Computed values

## nine-layer rhombohedral BaRuO₃
PBE+D3 results
remark: the same as without the splitting, since it is a metal in PBE+D3
highest zone-centre mode frequency (LO/TO splitting included): 632 1/cm

## ZnCo₂O₄ (Fd3̄m)
BLYP results
highest zone-centre mode frequency (LO/TO splitting included): 657 1/cm

## GaN
PBEsol results
highest zone-centre mode frequency (LO/TO splitting included): 717 1/cm
experimental value: zone-centre LO phonon 743 cm⁻¹ (wurtzite, E1)

## ZrSnS₃ (Pnma)
PBEsol results
highest zone-centre mode frequency (LO/TO splitting included): 332 1/cm

## γ-CuI (F-43m)
PBEsol results
highest zone-centre mode frequency (LO/TO splitting included): 156 1/cm
longitudinal-optical (LO) phonon frequency at the Brillouin zone center: 156 1/cm
experimental value: zone-centre LO phonon 147 cm⁻¹ (zinc blende, 190 K, Raman)

## cubic SrF₂ (Fm3̄m)
revPBE+D3 results
highest zone-centre mode frequency (LO/TO splitting included): 369 1/cm
longitudinal-optical (LO) phonon frequency at the Brillouin zone center: 369 1/cm
experimental value: zone-centre LO phonon 374 cm⁻¹ (infrared absorption)

## Li2GeO3 (Cmc21)
B3LYP results
highest zone-centre mode frequency (LO/TO splitting included): 889 1/cm

## LiF
revPBE+D3 results
highest zone-centre mode frequency (LO/TO splitting included): 653 1/cm
longitudinal-optical (LO) phonon frequency at the Brillouin zone center: 653 1/cm
experimental value: zone-centre LO phonon 660 cm⁻¹ (NaCl structure, 298 K, IR reflectivity analysis)